We ran r²SCAN+rVV10 on 2H-NbS$_2$ in P6$_3$/mmc and found that its mean atomic volume is 21.3 Å3/atom.